Task: estimate the r²SCAN+rVV10//rev-vdW-DF2 result for the surface reaction cyclo[C(CH2CH3)(O)CCCHCH](ads) → cyclo[C(CH2CH3)(O)CCCCH](ads) + H(ads) on Ru(10-15) (remark: not checked against measurements).
Answer: surface reaction energy ΔE, each adsorbate in its own cell -0.01 eV

Task: estimate the r²SCAN+rVV10//rev-vdW-DF2 result for Si2H6* dissociation to 2 SiH3* on Mo(110) pre-covered with 10.7 Si atoms/nm² (in-plane cell area 1.12 nm²) (remark: not checked against measurements).
Answer: surface reaction energy ΔE, each adsorbate in its own cell -1.53 eV

Task: estimate the RPBE//rev-vdW-DF2 result for BHOC(CF3)(CHC(CF3)(O))(a) → BOC(CF3)(CHC(CF3)(O))(a) + H(a) on rhodium(211) (remark: not checked against measurements).
Answer: surface reaction energy ΔE, each adsorbate in its own cell -0.61 eV